First-principles data

[r²SCAN] YAl3N4 (space group No. 8), Ga_Y center, ordered alloy: no. of unpaired e⁻ (charge +2) = 0.0, no. of unpaired e⁻ (charge +1) = 1, no. of unpaired e⁻ (charge 0) = 0.0
[r²SCAN] alpha-Ga2O3, Ni_Ga center: no. of unpaired e⁻ (charge +1) = 0.0, no. of unpaired e⁻ (charge 0) = 1, no. of unpaired e⁻ (charge -1) = 2, on-site magnetic moment of Ni in the 0 charge state, integrated over the PAW sphere = 0.89 μ_B, on-site magnetic moment of Ni in the -1 charge state, integrated over the PAW sphere = 1.66 μ_B
[r²SCAN] 4H-SiC, Ga_Si center, lattice site of multiplicity 2 and Wyckoff letter b, bonded to 4 C, bond lengths averaging 1.89 Å: no. of unpaired e⁻ (charge 0) = 1, no. of unpaired e⁻ (charge -1) = 0.0
[r²SCAN] zinc-blende GaP (space group F-43m), interstitial Cr (remark: a lower state may be missing): no. of unpaired e⁻ (charge +2) = 4, no. of unpaired e⁻ (charge +1) = 5, no. of unpaired e⁻ (charge 0) = 4, no. of unpaired e⁻ (charge -1) = 3, on-site magnetic moment of Cr in the +2 charge state, integrated over the PAW sphere = 3.21 μ_B, on-site magnetic moment of Cr in the +1 charge state, integrated over the PAW sphere = 3.44 μ_B
[r²SCAN] YAG (Y3Al5O12) (space group No. 230), Sn_Al center, Wyckoff 16a site, 6-fold coordinated by O, mean neighbour distance 1.92 Å: no. of unpaired e⁻ (charge +1) = 0.0, no. of unpaired e⁻ (charge 0) = 1, no. of unpaired e⁻ (charge -1) = 0.0
[r²SCAN] wurtzite AlN (space group No. 186), Ni_Al center: no. of unpaired e⁻ (charge +2) = 1, no. of unpaired e⁻ (charge +1) = 2, no. of unpaired e⁻ (charge 0) = 3, no. of unpaired e⁻ (charge -1) = 2, no. of unpaired e⁻ (charge -2) = 1, on-site magnetic moment of Ni in the +2 charge state, integrated over the PAW sphere = 0.70 μ_B
[r²SCAN] B-Ta2O5, Y_Ta center: no. of unpaired e⁻ (charge 0) = 0.0, no. of unpaired e⁻ (charge -1) = 1, no. of unpaired e⁻ (charge -2) = 0.0
[r²SCAN] cubic BN, Ta_B center (remark: the spin is unsure): no. of unpaired e⁻ (charge +2) = 0.0, no. of unpaired e⁻ (charge +1) = 1, no. of unpaired e⁻ (charge 0) = 2, on-site magnetic moment of Ta in the +1 charge state, integrated over the PAW sphere = 0.71 μ_B, on-site magnetic moment of Ta in the 0 charge state, integrated over the PAW sphere = 1.36 μ_B